Ti substituted for Si at the Σ3 (112)[1-10] STGB in cubic fluorite-type CoSi2, solute swapped for a Si atom 2.2 Å from the plane of the boundary, one per 1.04 nm² of boundary area by r2SCAN (remark: not checked against measurements) -> segregation energy relative to a substitutional site in bulk CoSi2 (negative = favorable segregation) -0.25 eV